Calculated properties

DFT (PBE) run on froodite (Bi2Pd), (010) slab, 8.7 Å film finished: surface energy = 0.6 J/m²
PET-MAD-S 1.6 (machine-learned potential) run on ThCr2Si2-type BaPd2As2 [I4/mmm], Y substituting for Ba, 1 in 5 finished: substitution energy = 0.0 eV
DFT (PBE) run on monoclinic AlNbO4(001) [C2/m, monoclinic], 12.4 Å film finished: mean distance to the nearest neighbour = 1.874 Å, distance between the film's outermost nuclei = 10.85 Å, shortest distance between two atoms = 1.795 Å
DFT (PBE) run on La3Ga(111) [Pm-3m, cubic], 11.4 Å film finished: density of states within about 0.2 eV of the Fermi level = 1.216 states/eV per atom
PET-OMat-S (machine-learned potential) run on K2BrCl [P4/mmm], neutral Cl-on-Br antisite, 32-atom cell, from the pure elements finished: formation energy = -0.5 eV
PBE+rVV10L run on Mn3IrN [R-3m] (remark: not the ground state) finished: density of states within about 0.4 eV of the Fermi level = 1.103 states/eV per atom, spin polarisation near the Fermi level = 21.86 %, largest spin moment on one atom = 2.822 μB
CHGNet 0.3.0 (machine-learned potential) run on CuVOTe(100) [P4/nmm, tetragonal], 5.4 Å film finished: surface energy = 0.6 J/m²
PBE+D3(BJ) run on TiSnSe4 [P2/m, monoclinic] finished: density of states within about 0.2 eV of the Fermi level = 0.294 states/eV per atom